Calculated properties

Formula, Space group, Case, Functional, Remark, E_form [eV per atom]
Cs3CoGe2O7, C2/c, -, PBE+U, -, -1.98
molybdenum palladium germanide (MoPdGe), No. 129, -, PET-OMAD-S (machine-learned potential), -, -0.17
2H-copper indium oxide, -, -, PBE+D4, doubtful: it includes the strain energy of another functional's geometry, -1.12
SiGa, I-4m2, -, PBE+SOC, doubtful: it includes the strain energy of another functional's geometry, 0.27
Ga2Al3P3As2, No. 8, -, PBE+D3, doubtful: it includes the strain energy of another functional's geometry, -0.51
indium copper oxide (In3Cu5O4), No. 12, -, PBEsol, -, -0.38
cesium rubidium iron fluoride (CsRb2Fe2F9), No. 194, -, PBE+U, -, -2.88
MnFe6Ga6 intermetallic, No. 71, -, PBE, -, -0.15
Zn2HfGeO6, No. 146, -, PBE, -, -2.02
ScBN2, No. 33, -, rev-vdW-DF2, doubtful: it includes the strain energy of another functional's geometry, -1.28
NdNiCd4 intermetallic, No. 63, -, PBE, -, -0.21
lithium manganese tin oxide (LiMnSnO4), No. 26, spins ferromagnetic, revTPSS, doubtful: it includes the strain energy of another functional's geometry, -1.75
ordered In0.5Al0.5N, No. 156, -, SevenNet-0 (machine-learned potential), -, -0.58
KAs4O6I, No. 191, -, PBEsol, doubtful: it includes the strain energy of another functional's geometry, -1.32
PdNiGeSi, Pm, -, MACE-MPA-0 (machine-learned potential), -, -0.45
Ru2PtNiSi4, Pm, -, PBE, -, -0.63